Relaxed structures from a DFT study of these cases:
- an O vacancy with added N near the interface of monoclinic HfO2(001) on amorphous SiO2
- an O vacancy near the interface of monoclinic HfO2(001) on amorphous SiO2

They can include metastable forms and reference structures, such as a clean host or a free molecule. Learned potentials proposed many of the starting structures, and made any amorphous part.

A periodic cell (Hf50NO177Si39, charge +1), relaxed in HSE06:
267
Lattice="11.4649 0 0 0.1224 11.5557 0 0 0 26.6217" pbc="T T T"
O 10.484 1.84 0.099
O 0.51 4.096 0.053
O 2.871 8.665 0.078
O 7.927 8.854 0.102
O 3.445 11.342 0.112
O 1.192 6.75 0.219
O 6.128 4.178 0.32
O 2.77 2.316 0.52
O 9.603 5.313 0.516
O 0.58 9.312 0.506
O 7.448 0.275 0.61
O 5.462 7.04 0.735
Hf 5.683 11.419 0.652
Hf 3.554 6.803 0.898
Hf 9.985 9.029 0.955
Hf 0.768 2.246 1.215
Hf 7.733 4.511 1.252
Hf 9.11 0.811 1.398
Hf 4.697 3.215 1.391
Hf 0.109 5.605 1.577
Hf 2.384 10.106 1.554
Hf 6.803 8.025 1.676
O 1.173 0.324 1.783
O 8.284 2.705 1.822
O 3.586 4.94 1.761
O 5.819 9.757 1.891
O 10.61 7.37 2.008
O 5.443 1.469 2.375
O 10.103 10.711 2.393
O 0.883 3.791 2.541
O 7.717 6.19 2.47
O 3.254 8.359 2.572
O 10.799 1.763 2.734
O 8.595 8.687 2.723
O 6.276 4.04 2.835
O 3.812 10.965 2.821
O 1.611 6.277 2.87
O 3.513 2.875 3.223
O 10.29 5.128 3.219
O 8.114 0.573 3.276
O 1.219 9.747 3.282
O 5.857 7.6 3.489
Hf 0.186 0.013 3.646
Hf 7.116 2.304 3.678
Hf 2.594 4.639 3.695
Hf 9.475 6.983 3.701
Hf 4.802 9.36 3.756
Hf 3.939 1.075 4.022
Hf 10.837 3.371 4.144
Hf 1.738 7.946 4.141
Hf 8.635 10.322 4.087
Hf 6.286 5.71 4.172
O 1.904 0.814 4.409
O 8.832 3.042 4.516
O 4.29 5.416 4.494
O 6.62 10.05 4.469
O 11.196 7.579 4.588
O 10.508 10.571 5.046
O 5.833 1.33 5.051
O 1.275 3.659 5.102
O 8.188 5.952 5.12
O 3.613 8.274 5.187
O 11.121 1.485 5.335
O 6.579 3.801 5.388
O 8.925 8.404 5.385
O 4.349 10.732 5.393
O 2.042 6.1 5.458
O 3.56 2.067 5.883
O 10.472 4.416 5.948
O 8.24 11.333 5.912
O 1.337 8.981 5.958
O 5.929 6.619 6.062
Hf 1.565 1.755 6.27
Hf 8.462 4.054 6.332
Hf 6.255 10.994 6.294
Hf 3.903 6.374 6.388
Hf 10.821 8.65 6.353
Hf 9.86 0.442 6.701
Hf 5.278 2.774 6.702
Hf 0.736 5.087 6.792
Hf 7.693 7.355 6.768
Hf 3.07 9.679 6.769
O 2.075 11.444 7.032
O 4.309 4.55 7.139
O 6.693 9.14 7.101
O 8.95 2.258 7.161
O 11.296 6.897 7.276
O 10.823 10.307 7.649
O 6.171 1.068 7.694
O 1.608 3.375 7.713
O 8.558 5.669 7.765
O 3.954 7.964 7.821
O 0.047 1.306 7.937
O 7 3.628 7.99
O 4.76 10.534 8.003
O 2.422 5.932 8.123
O 9.287 8.212 8.076
O 8.74 0.089 8.505
O 4.222 2.455 8.471
O 11.105 4.722 8.603
O 1.987 9.327 8.596
O 6.66 7.067 8.681
Hf 7.845 1.883 8.929
Hf 5.675 8.803 8.877
Hf 1.024 11.151 8.871
Hf 3.286 4.191 8.981
Hf 10.211 6.535 9.083
Hf 4.689 0.648 9.306
Hf 0.061 2.895 9.334
Hf 7.161 5.204 9.395
Hf 9.277 9.882 9.387
Hf 2.46 7.585 9.49
O 2.633 0.419 9.587
O 5.1 4.922 9.787
O 7.143 9.755 9.798
O 9.568 2.398 9.893
O 0.545 7.057 9.994
O 11.196 10.16 10.175
O 1.895 3.188 10.306
O 6.535 0.989 10.388
O 8.985 5.395 10.395
O 4.485 7.861 10.5
O 0.41 1.011 10.557
O 7.309 3.41 10.559
O 2.864 5.57 10.758
O 9.704 7.92 10.754
O 4.176 1.99 10.928
N 4.76 10.678 10.94
O 8.957 10.947 11.12
O 11.136 3.894 11.191
O 2.13 8.744 11.285
Hf 2.321 1.312 11.427
O 6.764 6.093 11.446
Hf 4.812 5.969 11.49
Hf 9.132 3.517 11.632
Hf 5.908 2.41 11.818
Hf 0.112 8.144 11.788
Hf 7.021 10.515 11.828
O 3.67 11.17 11.844
Hf 10.742 11.471 11.844
Hf 1.348 4.585 11.985
Hf 3.905 9.2 12.11
O 7.457 8.68 12.226
Hf 8.425 7.012 12.337
O 4.869 4.135 12.642
O 1.464 6.706 12.713
O 11.071 9.765 12.709
O 2.485 2.992 12.82
O 9.787 1.621 12.862
O 1.023 0.484 12.996
O 7.62 2.661 12.958
O 9.148 4.87 13.122
O 10.48 6.916 13.12
O 4.014 7.276 13.063
O 5.35 1.152 13.222
O 7.747 0.019 13.342
O 5.513 10.084 13.409
O 0.261 4.569 13.607
Si 8.385 1.428 13.738
Si 3.651 3.736 13.678
Si 2.659 6.707 13.79
Si 10.439 5.449 13.948
O 2.927 5.139 13.998
O 1.801 9.805 14.206
O 8.177 7.003 14.338
Si 5.381 11.467 14.267
Si 0.993 11.266 14.405
O 10.913 11.066 14.91
O 3.922 11.369 14.927
O 4.118 3.022 14.999
O 2.355 7.442 15.175
O 8.273 1.678 15.353
O 9.129 9.153 15.513
O 6.17 0.194 15.562
O 10.361 5.322 15.553
Si 1.774 8.89 15.579
O 1.541 0.397 15.719
Si 8.347 7.737 15.747
O 0.243 8.843 16.041
Si 10.463 9.903 15.978
Si 6.983 1.352 16.325
Si 3.036 11.252 16.251
O 6.886 7.947 16.369
Si 4.684 3.463 16.465
O 4.698 5.084 16.536
O 6.114 2.72 16.57
O 2.721 9.688 16.612
O 9.136 6.966 16.964
Si 10.3 5.857 17.081
O 10.273 10.538 17.431
O 3.528 0.397 17.54
O 3.58 2.999 17.537
O 0.249 6.53 17.496
O 4.671 7.622 17.531
Si 6.15 8.288 17.748
O 7.3 0.748 17.789
Si 4.27 6.066 17.778
O 6.338 9.871 17.931
O 2.704 5.968 18.096
O 10.048 4.729 18.249
Si 3.158 1.715 18.41
O 1.584 1.687 18.726
Si 1.282 6.37 18.73
Si 7.091 11.037 18.766
O 5.137 5.505 19.02
Si 10.129 10.629 19.034
O 6.708 7.607 19.118
O 8.54 10.618 19.382
O 10.779 0.407 19.495
O 1.427 7.734 19.567
O 4.073 1.724 19.717
Si 10.768 4.41 19.703
O 0.703 5.226 19.712
O 10.861 9.387 19.774
Si 0.448 1.484 19.873
Si 6.181 6.322 19.94
O 6.018 11.345 19.929
O 11.11 2.868 19.984
O 7.424 5.385 20.305
Si 0.805 8.93 20.436
O 1.891 10.142 20.442
Si 4.894 0.766 20.722
O 9.845 4.859 20.955
O 1.241 1.01 21.225
O 5.385 6.714 21.307
O 5.92 1.677 21.557
Si 8.366 5.006 21.558
Si 2.25 11.239 21.594
O 3.853 11.55 21.581
O 5.24 4.139 21.971
O 0.569 8.502 21.99
O 7.786 3.606 22.194
Si 6.293 2.986 22.397
Si 5.018 5.662 22.478
O 8.311 6.222 22.653
O 1.745 10.592 23.015
O 3.535 5.785 23.05
Si 0.755 9.327 23.372
O 5.992 5.883 23.75
O 6.077 2.485 23.932
Si 7.39 6.629 23.939
O 10.783 9.812 23.913
O 7.114 8.186 24.233
O 10.146 0.697 24.32
O 11.238 2.988 24.416
O 1.703 4.691 24.367
Si 3.219 5.179 24.525
O 8.288 10.416 24.482
O 3.532 1.44 24.599
O 1.318 8.4 24.578
O 10.699 5.502 24.757
Si 9.819 10.76 24.777
Si 4.807 2.444 24.905
O 4.138 3.9 24.928
Si 0.324 4.365 25.062
Si 11.092 1.615 25.202
O 8.128 6.035 25.261
Si 7.276 9.424 25.276
O 1.127 1.091 25.688
O 3.457 6.243 25.661
O 5.947 10.212 25.701
Si 9.658 6.214 25.758
Si 2.763 1.11 25.988
O 10.127 7.715 26.01
Si 1.374 8.226 26.177
O 5.197 1.846 26.383
O 9.976 10.759 26.398

A periodic cell (Hf50NO177Si39, charge +1), relaxed in HSE06:
267
Lattice="11.4649 0 0 0.1224 11.5557 0 0 0 26.6217" pbc="T T T"
O 10.484 1.838 0.103
O 0.512 4.091 0.055
O 2.871 8.66 0.085
O 7.93 8.85 0.107
O 3.443 11.335 0.109
O 1.19 6.745 0.222
O 6.131 4.169 0.315
O 2.77 2.309 0.521
O 9.612 5.307 0.525
O 0.581 9.309 0.511
O 7.447 0.27 0.619
O 5.462 7.032 0.744
Hf 5.681 11.415 0.659
Hf 3.554 6.798 0.908
Hf 9.987 9.025 0.963
Hf 0.77 2.242 1.218
Hf 7.735 4.506 1.248
Hf 9.112 0.805 1.402
Hf 4.7 3.21 1.389
Hf 0.113 5.599 1.58
Hf 2.387 10.104 1.556
Hf 6.808 8.018 1.679
O 1.173 0.319 1.784
O 8.287 2.701 1.821
O 3.588 4.932 1.759
O 5.826 9.75 1.892
O 10.614 7.366 2.012
O 5.448 1.466 2.373
O 10.108 10.706 2.4
O 0.889 3.787 2.543
O 7.723 6.184 2.469
O 3.26 8.357 2.575
O 10.803 1.76 2.738
O 8.6 8.683 2.729
O 6.28 4.037 2.829
O 3.821 10.965 2.81
O 1.622 6.276 2.866
O 3.521 2.872 3.224
O 10.3 5.125 3.227
O 8.123 0.57 3.285
O 1.227 9.746 3.288
O 5.866 7.598 3.493
Hf 0.19 0.01 3.65
Hf 7.122 2.302 3.676
Hf 2.6 4.634 3.693
Hf 9.482 6.979 3.706
Hf 4.809 9.358 3.752
Hf 3.945 1.07 4.02
Hf 10.842 3.366 4.147
Hf 1.744 7.942 4.142
Hf 8.643 10.317 4.095
Hf 6.295 5.706 4.169
O 1.908 0.816 4.404
O 8.839 3.039 4.517
O 4.296 5.417 4.486
O 6.628 10.048 4.468
O 11.202 7.577 4.589
O 5.84 1.327 5.045
O 1.282 3.654 5.104
O 8.196 5.947 5.12
O 10.517 10.566 5.054
O 3.62 8.271 5.185
O 11.125 1.48 5.341
O 6.587 3.8 5.379
O 8.933 8.4 5.39
O 4.351 10.731 5.379
O 2.047 6.095 5.454
O 3.567 2.059 5.883
O 8.251 11.317 5.931
O 10.48 4.407 5.955
O 1.344 8.97 5.962
O 5.937 6.612 6.058
Hf 1.57 1.755 6.269
Hf 8.47 4.051 6.333
Hf 6.259 10.987 6.292
Hf 3.91 6.371 6.379
Hf 10.828 8.651 6.354
Hf 9.869 0.44 6.715
Hf 5.286 2.775 6.69
Hf 0.744 5.082 6.793
Hf 7.698 7.349 6.771
Hf 3.078 9.677 6.763
O 2.075 11.436 7.018
O 4.316 4.551 7.126
O 6.693 9.127 7.096
O 8.952 2.252 7.165
O 11.297 6.892 7.275
O 6.185 1.072 7.68
O 1.618 3.374 7.714
O 10.836 10.303 7.656
O 8.565 5.667 7.765
O 3.962 7.958 7.815
O 0.059 1.307 7.943
O 7.003 3.632 7.979
O 4.777 10.531 7.972
O 2.428 5.931 8.118
O 9.3 8.215 8.088
O 8.769 0.09 8.544
O 4.24 2.47 8.46
O 11.123 4.723 8.612
O 2.012 9.329 8.601
O 6.662 7.056 8.675
Hf 7.852 1.892 8.94
Hf 5.66 8.784 8.868
Hf 1.05 11.154 8.867
Hf 3.299 4.193 8.976
Hf 10.225 6.533 9.078
Hf 4.708 0.659 9.272
Hf 0.089 2.893 9.348
Hf 7.141 5.187 9.389
Hf 9.302 9.874 9.399
O 2.655 0.452 9.545
Hf 2.474 7.569 9.491
O 5.101 4.946 9.776
O 7.171 9.71 9.776
O 9.586 2.417 9.896
O 0.551 7.074 9.99
O 11.209 10.178 10.179
O 6.559 0.911 10.349
O 1.935 3.179 10.305
O 8.979 5.375 10.374
O 4.499 7.812 10.497
O 0.45 1.02 10.56
O 7.286 3.348 10.552
O 2.876 5.56 10.759
O 9.714 7.905 10.773
O 4.263 1.947 10.924
N 4.769 10.624 10.853
O 11.163 3.902 11.204
O 8.967 10.89 11.198
O 2.149 8.738 11.276
Hf 2.389 1.303 11.421
Hf 4.832 5.877 11.537
O 6.779 6.088 11.463
Hf 9.124 3.614 11.581
Hf 6.996 10.483 11.726
O 3.668 11.103 11.747
Hf 0.128 8.158 11.796
Hf 10.774 11.494 11.832
Hf 5.998 2.167 11.948
Hf 1.39 4.577 12.001
Hf 3.935 9.149 12.065
O 7.455 8.688 12.27
Hf 8.437 7.026 12.369
O 4.936 4.015 12.622
O 1.484 6.723 12.694
O 11.09 9.792 12.706
O 9.704 1.602 12.84
O 2.485 2.948 12.807
O 1.036 0.452 12.987
O 7.282 0.562 12.968
O 7.622 2.978 13.046
O 9.227 4.955 13.087
O 4.049 7.287 13.075
O 10.512 6.997 13.181
O 5.538 10.193 13.305
O 4.865 1.283 13.388
Si 3.699 3.645 13.638
O 0.309 4.621 13.633
Si 8.3 1.634 13.678
O 2.995 5.114 13.812
Si 2.683 6.693 13.765
Si 10.49 5.507 13.962
O 1.772 9.743 14.224
Si 5.252 11.488 14.263
O 8.168 7.012 14.361
Si 1.002 11.222 14.393
O 10.93 11.044 14.936
O 4.012 3.091 15.07
O 3.978 10.975 15.087
O 2.349 7.379 15.174
O 8.253 1.645 15.3
O 6.162 0.237 15.46
O 9.034 9.21 15.529
O 10.364 5.348 15.564
Si 1.683 8.8 15.576
O 1.609 0.386 15.657
Si 8.319 7.751 15.767
O 0.121 8.704 15.92
Si 10.435 9.863 15.961
Si 6.95 1.361 16.282
Si 2.979 11.127 16.318
O 6.854 7.907 16.395
O 6.105 2.739 16.525
Si 4.664 3.483 16.495
O 4.698 5.099 16.59
O 2.485 9.617 16.718
O 9.146 7.005 16.974
Si 10.298 5.881 17.092
O 10.34 10.466 17.437
O 0.248 6.54 17.524
O 3.476 0.334 17.572
O 3.604 2.967 17.582
O 4.638 7.641 17.568
O 7.267 0.744 17.738
Si 4.256 6.08 17.822
Si 6.125 8.293 17.765
O 6.317 9.88 17.906
O 2.693 5.957 18.13
O 10.035 4.746 18.254
Si 3.137 1.678 18.419
O 1.56 1.686 18.718
Si 7.08 11.041 18.737
Si 1.273 6.361 18.761
Si 10.134 10.604 19.029
O 5.124 5.534 19.069
O 6.689 7.639 19.146
O 8.536 10.619 19.329
O 10.772 0.391 19.487
O 1.415 7.719 19.603
O 4.041 1.685 19.733
Si 10.751 4.402 19.705
O 0.691 5.207 19.727
O 10.841 9.373 19.811
Si 0.433 1.475 19.87
O 6.027 11.35 19.919
O 11.082 2.854 19.975
Si 6.178 6.35 19.974
O 7.427 5.412 20.317
Si 0.792 8.92 20.461
O 1.877 10.132 20.453
Si 4.887 0.745 20.728
O 9.836 4.85 20.963
O 1.237 1.004 21.218
O 5.399 6.735 21.35
O 5.903 1.673 21.557
Si 8.36 5.005 21.568
Si 2.243 11.232 21.599
O 3.853 11.52 21.591
O 5.236 4.146 21.972
O 0.562 8.495 22.014
O 7.774 3.599 22.185
Si 6.281 2.983 22.394
Si 5.02 5.663 22.5
O 8.311 6.208 22.676
O 1.736 10.596 23.023
O 3.535 5.787 23.063
Si 0.752 9.327 23.388
O 5.993 5.864 23.776
O 6.069 2.483 23.93
O 10.781 9.811 23.931
Si 7.388 6.617 23.96
O 7.111 8.176 24.244
O 10.138 0.696 24.327
O 11.237 2.984 24.418
O 1.699 4.691 24.369
Si 3.215 5.176 24.535
O 8.285 10.41 24.488
O 3.528 1.435 24.598
O 1.321 8.399 24.587
O 10.695 5.497 24.761
Si 9.813 10.76 24.788
Si 4.803 2.439 24.906
O 4.131 3.894 24.934
Si 0.322 4.361 25.065
Si 11.089 1.613 25.206
O 8.126 6.029 25.285
Si 7.275 9.417 25.283
O 1.124 1.085 25.689
O 3.456 6.239 25.672
O 5.946 10.206 25.708
Si 9.661 6.21 25.768
Si 2.76 1.104 25.988
O 10.13 7.712 26.016
Si 1.374 8.222 26.186
O 5.196 1.839 26.382
O 9.972 10.759 26.409

A periodic cell (Hf50NO177Si39, net moment 1 μB), relaxed in HSE06:
267
Lattice="11.4649 0 0 0.1224 11.5557 0 0 0 26.6217" pbc="T T T"
O 10.494 1.834 0.104
O 0.523 4.083 0.051
O 2.874 8.648 0.084
O 7.938 8.841 0.104
O 3.448 11.328 0.087
O 1.179 6.738 0.21
O 6.154 4.157 0.31
O 2.777 2.302 0.511
O 9.631 5.3 0.523
O 0.585 9.309 0.508
O 7.451 0.263 0.62
O 5.455 7.024 0.748
Hf 5.683 11.41 0.679
Hf 3.547 6.789 0.94
Hf 9.995 9.018 0.971
Hf 0.78 2.235 1.219
Hf 7.754 4.491 1.25
Hf 9.119 0.793 1.405
Hf 4.722 3.199 1.39
Hf 2.401 10.103 1.546
Hf 0.125 5.59 1.582
Hf 6.82 7.995 1.674
O 1.189 0.318 1.774
O 8.307 2.689 1.815
O 3.612 4.911 1.755
O 5.853 9.734 1.884
O 10.626 7.357 2.004
O 5.467 1.455 2.361
O 10.123 10.694 2.397
O 0.905 3.779 2.54
O 7.74 6.17 2.463
O 3.279 8.359 2.559
O 10.818 1.75 2.736
O 8.614 8.67 2.718
O 6.3 4.023 2.826
O 1.667 6.272 2.823
O 3.855 10.968 2.771
O 3.541 2.86 3.224
O 10.322 5.119 3.225
O 8.14 0.561 3.283
O 1.247 9.742 3.268
O 5.881 7.583 3.484
Hf 0.211 0.005 3.651
Hf 7.143 2.295 3.687
Hf 2.615 4.622 3.692
Hf 9.493 6.971 3.708
Hf 4.831 9.351 3.737
Hf 3.968 1.057 4.025
Hf 1.762 7.935 4.126
Hf 8.663 10.304 4.097
Hf 10.856 3.356 4.155
Hf 6.313 5.694 4.174
O 1.933 0.798 4.401
O 8.854 3.043 4.506
O 4.317 5.394 4.475
O 6.652 10.028 4.455
O 11.221 7.562 4.566
O 5.86 1.319 5.031
O 10.543 10.558 5.043
O 1.303 3.641 5.099
O 8.215 5.936 5.116
O 3.637 8.257 5.151
O 11.152 1.47 5.333
O 4.372 10.726 5.332
O 6.606 3.783 5.385
O 2.062 6.08 5.413
O 8.953 8.388 5.374
O 3.594 2.045 5.899
O 1.356 8.969 5.916
O 8.279 11.3 5.921
O 10.497 4.392 5.952
O 5.953 6.602 6.044
Hf 1.592 1.743 6.279
Hf 8.483 4.059 6.344
Hf 10.849 8.628 6.344
Hf 6.278 10.964 6.284
Hf 3.923 6.357 6.366
Hf 9.903 0.419 6.711
Hf 5.315 2.756 6.716
Hf 3.099 9.663 6.733
Hf 0.769 5.07 6.791
Hf 7.703 7.348 6.787
O 2.118 11.44 7.021
O 8.981 2.241 7.126
O 4.365 4.54 7.132
O 6.72 9.124 7.102
O 11.307 6.864 7.241
O 6.214 1.049 7.65
O 10.872 10.28 7.642
O 1.649 3.357 7.708
O 8.573 5.66 7.771
O 3.988 7.955 7.756
O 0.104 1.291 7.947
O 4.783 10.518 7.896
O 7.028 3.63 7.992
O 2.446 5.914 8.04
O 9.335 8.202 8.051
O 8.819 0.08 8.518
O 4.297 2.45 8.531
O 2.013 9.302 8.509
O 11.154 4.709 8.618
O 6.661 7.035 8.67
Hf 7.925 1.889 8.903
Hf 5.634 8.779 8.901
Hf 1.094 11.116 8.868
Hf 3.33 4.203 8.969
Hf 10.228 6.518 9.071
Hf 4.748 0.589 9.27
Hf 0.169 2.894 9.371
Hf 7.106 5.208 9.439
Hf 9.353 9.845 9.38
Hf 2.481 7.549 9.456
O 2.727 0.276 9.624
O 7.308 9.56 9.771
O 9.649 2.432 9.877
O 5.101 4.893 9.859
O 0.526 7.096 9.93
O 6.638 0.906 10.249
O 11.242 10.141 10.184
O 2.028 3.174 10.299
O 8.972 5.386 10.402
O 4.426 7.726 10.389
O 0.486 0.983 10.545
O 7.355 3.328 10.538
N 5.217 10.302 10.547
O 2.839 5.59 10.646
O 9.692 7.916 10.741
O 4.342 1.629 11.049
O 2.124 8.8 11.119
O 11.26 3.868 11.248
O 8.977 10.943 11.151
Hf 2.357 1.186 11.503
O 6.717 6.121 11.517
Hf 9.227 3.628 11.585
Hf 4.716 5.893 11.635
Hf 0.124 8.228 11.723
Hf 7.072 10.462 11.703
Hf 6.146 2.205 11.788
Hf 10.772 11.529 11.828
Hf 3.894 9.387 11.908
Hf 1.56 4.57 12.033
O 3.076 11.098 12.273
Hf 8.418 7.016 12.398
O 7.546 8.745 12.423
O 5.019 3.859 12.494
O 1.47 6.848 12.591
O 11.044 9.829 12.697
O 9.65 1.639 12.809
O 2.553 2.868 12.834
O 7.209 0.679 12.908
O 7.633 3.071 13.038
O 4.026 7.641 13.013
O 0.728 0.623 13.145
O 9.358 4.938 13.089
O 10.495 7.059 13.188
O 5.467 10.474 13.168
O 3.277 5.343 13.292
Si 4 3.103 13.54
O 4.792 1.598 13.582
Si 2.72 6.839 13.609
Si 8.264 1.711 13.658
O 0.474 4.754 13.655
Si 10.595 5.566 13.944
Si 5.03 0.067 14.26
O 1.622 9.809 14.271
O 8.08 6.895 14.379
Si 0.826 11.259 14.463
O 10.776 10.991 15.033
O 3.897 3.479 15.063
O 2.318 7.392 15.077
O 3.889 11.126 15.084
O 8.203 1.692 15.28
O 6.124 0.278 15.415
O 10.418 5.362 15.543
Si 1.635 8.791 15.544
O 8.982 9.073 15.564
O 1.465 0.381 15.745
Si 8.235 7.633 15.782
O 0.092 8.646 15.973
Si 10.361 9.757 16.009
Si 6.896 1.408 16.25
Si 2.878 11.137 16.322
O 6.78 7.85 16.427
O 6.017 2.768 16.453
Si 4.611 3.589 16.493
O 2.482 9.592 16.68
O 4.757 5.171 16.755
O 9.03 6.857 16.992
Si 10.261 5.822 17.082
O 3.548 2.977 17.53
O 10.234 10.328 17.497
O 3.381 0.33 17.593
O 0.157 6.543 17.575
O 7.212 0.794 17.709
O 4.582 7.717 17.659
Si 6.093 8.321 17.791
Si 4.205 6.157 17.921
O 6.336 9.906 17.875
O 2.628 6.001 18.131
O 10.028 4.657 18.227
Si 3.078 1.709 18.392
O 1.506 1.753 18.719
Si 7.043 11.092 18.718
Si 1.205 6.36 18.78
Si 10.074 10.595 19.066
O 4.992 5.657 19.237
O 6.658 7.699 19.191
O 10.758 0.381 19.434
O 8.48 10.704 19.374
O 1.326 7.712 19.633
O 3.982 1.735 19.71
Si 10.717 4.374 19.699
O 0.662 5.171 19.729
Si 0.391 1.475 19.863
O 10.758 9.394 19.915
O 5.956 11.392 19.872
O 11.014 2.831 20.028
Si 6.144 6.432 20.049
O 7.382 5.453 20.322
Si 0.731 8.918 20.496
O 1.83 10.118 20.458
Si 4.828 0.787 20.694
O 9.796 4.874 20.933
O 1.192 0.991 21.207
O 5.845 1.713 21.525
O 5.454 6.821 21.471
Si 8.328 5.018 21.555
Si 2.207 11.23 21.588
O 3.81 11.541 21.558
O 5.228 4.195 21.986
O 0.546 8.48 22.048
O 7.752 3.599 22.151
Si 6.253 3.004 22.378
Si 5.029 5.7 22.558
O 8.29 6.199 22.686
O 1.723 10.599 23.022
O 3.537 5.821 23.097
Si 0.747 9.329 23.407
O 5.995 5.845 23.846
O 6.06 2.483 23.908
O 10.778 9.814 23.948
Si 7.388 6.614 23.984
O 7.111 8.175 24.25
O 10.132 0.697 24.331
O 11.233 2.981 24.416
O 1.702 4.676 24.36
O 8.281 10.41 24.491
O 3.53 1.436 24.587
Si 3.211 5.174 24.554
O 1.33 8.402 24.593
O 10.704 5.495 24.757
Si 9.807 10.763 24.799
Si 4.805 2.436 24.901
O 4.135 3.892 24.929
Si 0.326 4.355 25.064
Si 11.092 1.61 25.208
O 8.142 6.032 25.299
Si 7.273 9.417 25.292
O 1.129 1.078 25.674
O 3.442 6.221 25.701
O 5.946 10.204 25.714
Si 9.68 6.211 25.773
Si 2.764 1.1 25.979
O 10.141 7.715 26.009
Si 1.377 8.216 26.19
O 5.204 1.833 26.371
O 9.97 10.761 26.416
